## Zr2CoP (P21/m), (010) surface, 3.6 Å film
CHGNet 0.3.0 (machine-learned potential) results
γ_surf: 1.46 J/m²

## TaAg3 (Pm-3m), (111) surface, 4.8 Å film
SevenNet-l3i5 (machine-learned potential) results
γ_surf: 0.85 J/m²

## Ca2InN (Cmcm), (001) surface, 5.0 Å film
r2SCAN results
γ_surf: 0.64 J/m²

## zinc-blende GaP (F-43m), (110) surface, 3.9 Å film
PBE results
γ_surf: 0.57 J/m²
experiment: surface energy 1.9 J/m² (zinc-blende, (110) face)

## Ta2NbRu3 (P4/mmm), (110) surface, 8.7 Å film
PW91 results
remark: doubtful: it includes the strain energy of another functional's geometry
γ_surf: 2.34 J/m²

## RuIrGaAl (P4mm), (110) surface, 8.5 Å film
MS2 results
remark: doubtful: it includes the strain energy of another functional's geometry
γ_surf: 2.33 J/m²

## CdSnAs2 (R-3m), (11-20) surface, 4.0 Å film
RPBE results
remark: doubtful: it includes the strain energy of another functional's geometry
γ_surf: 0.04 J/m²

## BN (F-43m), (110) surface, 7.6 Å film
MACE-MPA-0 (machine-learned potential) results
γ_surf: 2.85 J/m²

## YScIn2N4 (R-3m), (11-20) surface, 5.0 Å film
PBEsol results
γ_surf: 2.21 J/m²

## GeSiO4 (C2/m), (100) surface, 4.4 Å film
PBEsol+D3(BJ) results
remark: doubtful: it includes the strain energy of another functional's geometry
γ_surf: 2.26 J/m²

## Ti2Ag (I4/mmm), (110) surface, 4.0 Å film
EAM (force field) results
γ_surf: 1.31 J/m²

## Hf2CuAl3 (Cm), (010) surface, 8.6 Å film
MACE-MPA-0 (machine-learned potential) results
γ_surf: 1.63 J/m²

## Ni2In3 (P-3m1), (0001) surface, 21.1 Å film
PBE results
remark: doubtful: it includes the strain energy of another functional's geometry
γ_surf: 1.09 J/m²

## α′-Ag3In (Pm-3m), (111) surface, 7.3 Å film
LDA (VWN) results
remark: doubtful: it includes the strain energy of another functional's geometry
γ_surf: 1.01 J/m²

## MgTaNbO6 (P-421m), (101) surface, 8.4 Å film
PBEsol results
γ_surf: 1.22 J/m²

## rock-salt InN (Fm-3m), (001) surface, 9.4 Å film
PBE+D3 results
remark: doubtful: it includes the strain energy of another functional's geometry
γ_surf: 1.16 J/m²